First-principles data

Mg3Pd2RuSn3 (space group No. 189), Ga replacing Sn, 1 in every 9 substituted; r2SCAN+rVV10; density of states within about 0.4 eV of the Fermi level: 0.388 states/eV per atom
bismuth oxytelluride (space group No. 139), Ta replacing Bi, 1 in every 10 substituted; AM05; density of states within about 0.4 eV of the Fermi level: 0.242 states/eV per atom
barium iron niobate (space group No. 123); optB88-vdW (remark: not the ground state); density of states within about 0.4 eV of the Fermi level: 0.227 states/eV per atom; spin polarisation near the Fermi level: -38.59 %; largest spin moment on one atom: 3.458 μB
CoGaRuZr (space group No. 216); DFT-LDA; density of states within about 0.4 eV of the Fermi level: 0.284 states/eV per atom
1T-niobium diselenide (space group No. 164), Sc replacing Nb, 11.1% Sc doping; rVV10; density of states within about 0.4 eV of the Fermi level: 0.558 states/eV per atom
C3FeSc3 (space group No. 63); r²SCAN; density of states within about 0.4 eV of the Fermi level: 0.478 states/eV per atom; spin polarisation near the Fermi level: -0.70 %; largest spin moment on one atom: 1.295 μB
B2 CoFe (space group Pm-3m); BEEF-vdW; density of states within about 0.4 eV of the Fermi level: 0.837 states/eV per atom; spin polarisation near the Fermi level: -67.31 %; largest spin moment on one atom: 2.734 μB [lab value: ordered moment 3.05 μB (ordered CsCl type, for Fe, approximate)]
BaLa3TeS3 (space group Imma); GGA-PBEsol; density of states within about 0.4 eV of the Fermi level: 0.528 states/eV per atom; energy of mixing from BaLa3Te4 and BaLa3S4 in the Cmmm structure: 114.6 meV/atom
Nb14PtW (space group No. 65), vanadium replacing Nb (site 3 of 6), 1 in every 28 substituted; GGA-PBEsol; density of states within about 0.4 eV of the Fermi level: 1.018 states/eV per atom
AuGa7La2 (space group No. 115); GGA-PBEsol; density of states within about 0.4 eV of the Fermi level: 0.303 states/eV per atom
NiPd3Se4 (space group No. 84), Cr replacing Pd (site 1 of 2), 1 in every 12 substituted; HSE (remark: doubtful: the average over energy may be far from the value at the Fermi level itself, and can even change the other way); density of states within about 0.4 eV of the Fermi level: 0.034 states/eV per atom; spin polarisation near the Fermi level: 11.35 %
spinel Mg2O4V; DFT-LDA; density of states within about 0.4 eV of the Fermi level: 0.363 states/eV per atom; spin polarisation near the Fermi level: 99.56 %; largest spin moment on one atom: 1.038 μB
LaRh2Ti2 (space group No. 139), Lu replacing La, 1 in every 5 substituted; HSE; density of states within about 0.4 eV of the Fermi level: 0.725 states/eV per atom
InIr4Ti3 (space group No. 123), Ge replacing In, 1 in every 4 substituted; MS-PBEl; density of states within about 0.4 eV of the Fermi level: 0.555 states/eV per atom
Ag4GaSn (space group C2/m), neutral Sn interstitial, 24-atom cell; r²SCAN; density of states within about 0.4 eV of the Fermi level: 0.272 states/eV per atom
La4SnSbSe2 (space group P2/m), neutral Sn vacancy, 32-atom cell; optPBE-vdW; density of states within about 0.4 eV of the Fermi level: 0.546 states/eV per atom
Al8Mo2Ti (space group No. 8); HSE; density of states within about 0.4 eV of the Fermi level: 0.299 states/eV per atom
Nb3CN2 (space group P-6m2), F substituting for N (site 2 of 3), 1 in 16; r²SCAN; density of states within about 0.4 eV of the Fermi level: 0.316 states/eV per atom
Cu2HgSnSe2Te2 (space group Fmm2); r²SCAN; density of states within about 0.4 eV of the Fermi level: 0.165 states/eV per atom
Zr3Ni4Si2 (space group P31m), neutral Ni-on-Zr antisite, 27-atom cell; AM05; density of states within about 0.4 eV of the Fermi level: 0.780 states/eV per atom
Cu4MnHgGe2Te8 (space group Amm2); r²SCAN; density of states within about 0.4 eV of the Fermi level: 0.120 states/eV per atom; spin polarisation near the Fermi level: -2.93 %; largest spin moment on one atom: 4.347 μB; energy of mixing from Cu2HgGeTe4 and Cu2MnGeTe4 in the I-42m structure: 0.525 meV/atom
Hf3N7Ti4 (space group No. 107), C replacing N (site 1 of 7), 14.3% C doping; rev-vdW-DF2; density of states within about 0.4 eV of the Fermi level: 0.349 states/eV per atom
Ir4Pt5 (space group No. 139), neutral vacancy on the Pt sublattice (next to 6 Ir and 6 Pt), periodic cell with 27 atoms; GGA-PBEsol; density of states within about 0.4 eV of the Fermi level: 1.299 states/eV per atom
D022 NbPd3, Sn replacing Pd (site 1 of 2), 1 in every 27 substituted; HSE; density of states within about 0.4 eV of the Fermi level: 0.372 states/eV per atom
C3N3Nb5W (space group No. 156), B replacing N (site 2 of 3), 1 in every 12 substituted; GGA-PBEsol; density of states within about 0.4 eV of the Fermi level: 0.441 states/eV per atom
Sr3Pd3Si (space group P-1); HSE; density of states within about 0.4 eV of the Fermi level: 0.374 states/eV per atom
Co5Fe8Ni3 (space group No. 99), Ru replacing Fe (site 8 of 8), 12.5% Ru doping; r²SCAN; density of states within about 0.4 eV of the Fermi level: 0.755 states/eV per atom; spin polarisation near the Fermi level: -59.60 %; net spin moment of the cell: 34.54 μB; largest spin moment on one atom: 3.181 μB
AuIn2Pd5 (space group No. 139), neutral vacancy on the Au sublattice, periodic cell with 32 atoms; GGA-PBEsol; density of states within about 0.4 eV of the Fermi level: 0.564 states/eV per atom
Co3ZnGa2 (space group P4/mmm), Fe substituting for Co (next to 8 Ga), 1 in 12; r²SCAN; density of states within about 0.4 eV of the Fermi level: 0.518 states/eV per atom
Ni4PdTi (space group No. 216), neutral Ti-on-Pd antisite defect, periodic cell with 24 atoms; DFT-LDA; density of states within about 0.4 eV of the Fermi level: 0.980 states/eV per atom
Hf2N6NbZr3 (space group No. 99), C replacing N (next to 1 Hf and 5 Zr), 8.33% C doping; GGA-PBEsol; density of states within about 0.4 eV of the Fermi level: 0.314 states/eV per atom
MgPt6Pd (space group Fm-3m); GGA-PBEsol; density of states within about 0.4 eV of the Fermi level: 0.974 states/eV per atom